With HSE06 + transition-state theory with a kT/h prefactor, we obtain for a Si dangling bond (backed by three Si, a centre of the Pb family) near the interface of Si(001)/Si₂N₂O interface (0.8 Å into the Si from interface 1, total charge 0, reaction: Si-H + H′2 → Si-H′ + HH′) (remark: one path at one site in one model; this method missed its lab check) a log10(kf/s⁻¹) with zero-point energy correction at 125 °C of -16.9, a log10(kf/s⁻¹) with zero-point energy correction at 400 °C of -4.5, a base-10 logarithm of the reverse rate constant (s⁻¹) including zero-point energy at 125 °C of -18.2 and a base-10 logarithm of the reverse rate constant (s⁻¹) including zero-point energy at 400 °C of -5.2.
With harmonic transition-state theory on optB88-vdW//rev-vdW-DF2, we obtain for Al(CH₂CHCH₂)I₂* → AlI₂* + CH₂CHCH₂* on Al/Rh-terminated RhAl(110) (remark: the same calculation in rev-vdW-DF2 missed its lab check on barriers; a pose with a barely broken bond is lower) a log10 kb (s⁻¹ per site, unit coverages) at 300 °C of 5.9.
With r2SCAN+rVV10, we obtain for Ti(NMe2)4 adsorbed on bare Ru(0001) (coverage 0.99 per nm², intact) an adsorbate charge state from Bader charge analysis (net charge, electron gain negative) of -0.11 e and an adsorption-induced work function change of -1.94 eV.
Calculations on a freestanding anatase (I41/amd) TiO₂ (100) slab with 8 cation layers (2×1 cell, with 7 HF taken up on each face per 72 Å² cell) with r2SCAN+rVV10 (remark: not checked against measurements) yield a mean d(M–O_2c) at the surface of 1.82 Å, a mean Bader charge of 2-coordinate oxygen at the surface of -1.02 e, a mean d(M–O_3c) at the surface of 1.95 Å, a mean Bader charge of 3-coordinate oxygen at the surface of -1.17 e, an average M–OH bond length for surface OH coordinated to 2 cations of 1.96 Å and an avg. OH Bader charge (at the surface, bound to 2 cations) of -0.55 e.